Calculated properties

PuAl4 (space group Imma), (100) surface, 6.6 Å film by DFT (PBEsol) (remark: not the ground state) => electronic DOS in a window of about ±0.2 eV centered on the Fermi energy 1.690 states/eV per atom, spin polarisation near the Fermi level 68.29 %, maximum spin magnetic moment on a single atom 5.100 μB
PdSn2 (space group Fm-3m), neutral Sn vacancy, 24-atom cell by r2SCAN+rVV10 => electronic DOS in a window of about ±0.4 eV centered on the Fermi energy 0.390 states/eV per atom